PW91 run on MgGeO2 (P21/m) finished: computed band gap = 2.3 eV
GGA-PBE run on Ag2Se (silver selenide) (Cmcm) finished: computed band gap = 0.5 eV; vs expt.: Ag2Se (P212121): band gap = 0.08 eV (293 K)